Compound	Symmetry	Method	Remark	Mean electronic relative permittivity	Long-wavelength refractive index (mean over directions)
As4CaMg5	P-3m1, trigonal	LDA	doubtful	9.962	3.156